Task: estimate the DFT (PBEsol) result for IrAl3 in Pm-3m (remark: doubtful).
Answer: average Fermi velocity 9.360 10⁵ m/s

Task: estimate the DFT (PBE) result for LaTaO4 in P2/c (on the lattice of YTaO4).
Answer: average electron effective mass 1.55 m_0

Task: estimate the DFT-LDA result for Pb3TeO6 in P21/m.
Answer: calculated minimum direct band gap 1.462 eV

Q: What does DFT-LDA give for stannite Cu2HgSnSe4 (+4.5% [001] uniaxial strain)?
A: The strain-induced change in total energy is 5.653 meV per atom and the uniaxial normal stress (compression negative) is 1.826 GPa.